Calculated properties

rev-vdW-DF2 predicts that an ordered monolayer of the phosphonic acid C6H7O3P (R-PO(OH)2 → RPO3H* + H*, R = phenyl, H* on a surface anion) on bare tetragonal SrTiO3(001), SrO-ended (grafting density 3.3 molecules/nm², 1 per simulation cell) (remark: protons moved, so the layer isn't quite the equation's product) has an average number of molecule–surface bonds of 5 per molecule and an average O–Sr bond length (molecule–surface) of 2.61 Å.
rev-vdW-DF2 gives an ordered monolayer of the amine C6H7N (R-NH2 → RNH2*, R = phenyl) on clean Au(111) single-crystal surface (grafting density 3.43 molecules/nm², 1 per simulation cell) (remark: without the herringbone reconstruction) an average number of molecule–surface bonds of 1 per molecule and a molecule–substrate bond length d(N–Au) of 2.52 Å.